Simulation summary

| crystal | symmetry | method | hole effective mass (harmonic mean over directions) [m_0] |
|---|---|---|---|
| CsSnClI2 | P4/mmm | MS2 | 0.040 |